non-crystalline InGaZnO4 formed by cooling at 270 kelvin per picosecond, Ga atom (neighbours O at 1.84, 1.85, 1.99 and 2.10 Å; nearest metal In at 2.98 Å; 2.04 Å from the defect) with the most spin in its sphere at an O vacancy (charge +1; the missing O was bonded to 2 In and 1 Ga; nearest metals Ga at 2.0 Å, In at 2.3 Å, In at 2.6 Å, Zn at 2.8 Å and In at 3.1 Å)
functional: DFT-r2SCAN
remark: not checked against measurements; a learned potential made the glass; this method's Ga and In couplings were 30 to 70% too small in two measured radicals; the isotropic part lacks core polarization; this form is never the stable one in HSE06
Fermi contact term of the ⁶⁹Ga nucleus: 909 MHz
smallest-magnitude principal value of the ⁶⁹Ga hyperfine tensor: 880 MHz
⁶⁹Ga hyperfine principal value (intermediate in magnitude): 882 MHz
⁶⁹Ga HFC tensor principal value of greatest magnitude: 966 MHz

amorphous In-Ga-Zn-O (In:Ga:Zn = 1:3:2), Ga atom (neighbours O at 1.83, 1.86 and 1.86 Å; nearest metal Ga at 3.11 Å; 1.57 Å from the defect) with the most spin in its sphere at an O vacancy (charge +1; the missing O was bonded to 2 Ga and 1 Zn; nearest metals Ga at 1.6 Å, Zn at 1.9 Å, Ga at 2.5 Å, Ga at 3.0 Å and In at 3.5 Å)
functional: DFT-r2SCAN
remark: not checked against measurements; a learned potential made the glass; it may ionize in a larger cell; this method's Ga and In couplings were 30 to 70% too small in two measured radicals; the isotropic part lacks core polarization; this form is never the stable one in HSE06
Fermi contact term of the ⁶⁹Ga nucleus: 2600 MHz
smallest-magnitude principal value of the ⁶⁹Ga hyperfine tensor: 2532 MHz
⁶⁹Ga hyperfine principal value (intermediate in magnitude): 2533 MHz
⁶⁹Ga HFC tensor principal value of greatest magnitude: 2734 MHz

Ga-Zn-O in the amorphous phase (Ga:Zn at. ratio 2:1), Ga atom (neighbours O at 1.81, 1.82, 1.84 and 1.87 Å; nearest metal Ga at 3.04 Å; 6.08 Å from the defect) at an O vacancy holding one H (charge 0; as H on metal; the missing O was bonded to 3 Ga; nearest metals Ga at 1.5 Å, Ga at 2.0 Å, Ga at 2.7 Å, Zn at 2.8 Å and Zn at 3.4 Å)
functional: LAK on r2SCAN geometries
remark: not checked against measurements; a learned potential made the glass; the isotropic part lacks core polarization; this form is never the stable one in HSE06
Fermi contact term of the ⁶⁹Ga nucleus: 73.4 MHz
smallest-magnitude principal value of the ⁶⁹Ga hyperfine tensor: 70.0 MHz
⁶⁹Ga hyperfine principal value (intermediate in magnitude): 70.5 MHz
⁶⁹Ga HFC tensor principal value of greatest magnitude: 79.5 MHz

amorphous In-Ga-Zn-O (In:Ga:Zn = 1:4:1), Ga atom (neighbours O at 1.82, 1.86, 1.88 and 1.88 Å; nearest metal Ga at 2.82 Å; 4.3 Å from the defect) at an O vacancy (charge +1; the missing O was bonded to 1 In and 3 Ga; nearest metals Ga at 1.8 Å, Ga at 2.1 Å, Ga at 2.5 Å, In at 2.5 Å and Ga at 3.2 Å)
functional: DFT-r2SCAN
remark: not checked against measurements; a learned potential made the glass; this method's Ga and In couplings were 30 to 70% too small in two measured radicals; the isotropic part lacks core polarization; this form is never the stable one in HSE06
Fermi contact term of the ⁶⁹Ga nucleus: 27.1 MHz
smallest-magnitude principal value of the ⁶⁹Ga hyperfine tensor: 25.9 MHz
⁶⁹Ga hyperfine principal value (intermediate in magnitude): 26.1 MHz
⁶⁹Ga HFC tensor principal value of greatest magnitude: 29.3 MHz

Ga-Zn-O in the amorphous phase (Ga:Zn at. ratio 1:1), Ga atom (neighbours O at 1.83, 1.84 and 1.91 Å; H at 1.73 Å; nearest metal Zn at 2.76 Å; 1.73 Å from the defect) at an O vacancy holding one H (charge 0; as H on metal; the missing O was bonded to 2 Ga and 1 Zn; nearest metals Ga at 1.8 Å, Ga at 2.0 Å, Zn at 2.4 Å, Ga at 3.6 Å and Ga at 3.7 Å)
functional: DFT-r2SCAN
remark: not checked against measurements; a learned potential made the glass; this method's Ga and In couplings were 30 to 70% too small in two measured radicals; the isotropic part lacks core polarization; this form is never the stable one in HSE06
Fermi contact term of the ⁶⁹Ga nucleus: 121 MHz
smallest-magnitude principal value of the ⁶⁹Ga hyperfine tensor: 97.0 MHz
⁶⁹Ga hyperfine principal value (intermediate in magnitude): 100 MHz
⁶⁹Ga HFC tensor principal value of greatest magnitude: 166 MHz

Ga-Zn-O in the amorphous phase (Ga:Zn at. ratio 5:1), Ga atom (neighbours O at 1.86, 1.87 and 1.87 Å; nearest metal Ga at 2.94 Å; 1.53 Å from the defect) with the most spin in its sphere at an O vacancy (charge +1; the missing O was bonded to 2 Ga and 1 Zn; nearest metals Ga at 1.5 Å, Zn at 2.3 Å, Ga at 2.4 Å, Ga at 3.0 Å and Zn at 3.5 Å)
functional: DFT-r2SCAN
remark: not checked against measurements; a learned potential made the glass; this method's Ga and In couplings were 30 to 70% too small in two measured radicals; the isotropic part lacks core polarization; this form is never the stable one in HSE06
Fermi contact term of the ⁶⁹Ga nucleus: 2801 MHz
smallest-magnitude principal value of the ⁶⁹Ga hyperfine tensor: 2716 MHz
⁶⁹Ga hyperfine principal value (intermediate in magnitude): 2717 MHz
⁶⁹Ga HFC tensor principal value of greatest magnitude: 2970 MHz

In-Ga-O in the amorphous phase (In:Ga at. ratio 1:2), Ga atom (neighbours O at 1.82, 1.83 and 1.84 Å; nearest metal Ga at 2.99 Å; 1.98 Å from the defect) with the most spin in its sphere at an O vacancy (charge +1; the missing O was bonded to 3 Ga; nearest metals Ga at 2.0 Å, Ga at 2.1 Å, Ga at 2.4 Å, Ga at 2.8 Å and Ga at 3.3 Å)
functional: LAK on r2SCAN geometries
remark: not checked against measurements; a learned potential made the glass; the isotropic part lacks core polarization; this form is never the stable one in HSE06
Fermi contact term of the ⁶⁹Ga nucleus: 1553 MHz
smallest-magnitude principal value of the ⁶⁹Ga hyperfine tensor: 1490 MHz
⁶⁹Ga hyperfine principal value (intermediate in magnitude): 1493 MHz
⁶⁹Ga HFC tensor principal value of greatest magnitude: 1675 MHz

amorphous In-Ga-Zn oxide (In:Ga:Zn = 1:3:6), Ga atom (neighbours O at 1.84, 1.84, 1.85 and 1.87 Å; nearest metal Zn at 2.95 Å; 2.94 Å from the defect) at interstitial H (charge 0; as H on metal; nearest metals Zn at 1.8 Å, Zn at 1.8 Å, Ga at 2.9 Å, Ga at 2.9 Å and Zn at 3.2 Å)
functional: LAK on r2SCAN geometries
remark: a learned potential made the glass; the structure isn't a minimum in HSE06; the isotropic part lacks core polarization; this form is never the stable one in HSE06
Fermi contact term of the ⁶⁹Ga nucleus: -46.4 MHz
smallest-magnitude principal value of the ⁶⁹Ga hyperfine tensor: -44.4 MHz
⁶⁹Ga hyperfine principal value (intermediate in magnitude): -46.7 MHz
⁶⁹Ga HFC tensor principal value of greatest magnitude: -48.1 MHz

a-Ga2O3, Ga atom (neighbours O at 1.83, 1.83 and 1.87 Å; nearest metal Ga at 2.82 Å; 2.0 Å from the defect) with the most spin in its sphere at an O vacancy holding one H (charge 0; as H on metal; the missing O was bonded to 3 Ga; nearest metals Ga at 1.7 Å, Ga at 2.0 Å, Ga at 2.2 Å, Ga at 3.0 Å and Ga at 3.4 Å)
functional: LAK on r2SCAN geometries
remark: not checked against measurements; a learned potential made the glass; the isotropic part lacks core polarization; this form is never the stable one in HSE06
Fermi contact term of the ⁶⁹Ga nucleus: 1478 MHz
smallest-magnitude principal value of the ⁶⁹Ga hyperfine tensor: 1417 MHz
⁶⁹Ga hyperfine principal value (intermediate in magnitude): 1422 MHz
⁶⁹Ga HFC tensor principal value of greatest magnitude: 1595 MHz

amorphous In-Ga-Zn-O (In:Ga:Zn = 1:2:1), Ga atom (neighbours O at 1.87, 1.88, 1.89, 1.94 and 2.11 Å; nearest metal Ga at 2.92 Å; 3.05 Å from the defect) at interstitial H (charge 0; as H on metal; nearest metals Ga at 1.7 Å, Ga at 2.7 Å, In at 2.9 Å, Ga at 3.0 Å and Ga at 3.1 Å)
functional: HSE06 on r2SCAN geometries
remark: a learned potential made the glass; this method's Ga and In couplings were 30 to 70% too small in two measured radicals; the isotropic part lacks core polarization; this form is never the stable one in HSE06
Fermi contact term of the ⁶⁹Ga nucleus: -7.9 MHz
smallest-magnitude principal value of the ⁶⁹Ga hyperfine tensor: -6.8 MHz
⁶⁹Ga hyperfine principal value (intermediate in magnitude): -8.2 MHz
⁶⁹Ga HFC tensor principal value of greatest magnitude: -8.6 MHz

In-Ga-O in the amorphous phase (In:Ga at. ratio 1:5), Ga atom (neighbours O at 1.80, 1.82, 1.85 and 1.90 Å; nearest metal Ga at 3.00 Å; 3.07 Å from the defect) at interstitial H (charge 0; as unbonded H; nearest metals Ga at 2.2 Å, Ga at 2.9 Å, Ga at 3.0 Å, Ga at 3.1 Å and Ga at 3.1 Å)
functional: LAK on r2SCAN geometries
remark: a learned potential made the glass; the isotropic part lacks core polarization; this form is never the stable one in HSE06
Fermi contact term of the ⁶⁹Ga nucleus: -18.2 MHz
smallest-magnitude principal value of the ⁶⁹Ga hyperfine tensor: -17.2 MHz
⁶⁹Ga hyperfine principal value (intermediate in magnitude): -18.5 MHz
⁶⁹Ga HFC tensor principal value of greatest magnitude: -18.8 MHz

Ga-Zn-O in the amorphous phase (Ga:Zn at. ratio 1:2), Ga atom (neighbours O at 1.86, 1.86, 1.87 and 1.89 Å; nearest metal Zn at 3.01 Å; 2.33 Å from the defect) at an O vacancy (charge +1; the missing O was bonded to 2 Ga and 1 Zn; nearest metals Zn at 1.8 Å, Ga at 1.9 Å, Ga at 2.3 Å, Zn at 2.8 Å and Ga at 3.4 Å)
functional: HSE06 on r2SCAN geometries
remark: not checked against measurements; a learned potential made the glass; it may ionize in a larger cell; this method's Ga and In couplings were 30 to 70% too small in two measured radicals; the isotropic part lacks core polarization; this form is never the stable one in HSE06
Fermi contact term of the ⁶⁹Ga nucleus: 55.3 MHz
smallest-magnitude principal value of the ⁶⁹Ga hyperfine tensor: 53.2 MHz
⁶⁹Ga hyperfine principal value (intermediate in magnitude): 53.8 MHz
⁶⁹Ga HFC tensor principal value of greatest magnitude: 58.8 MHz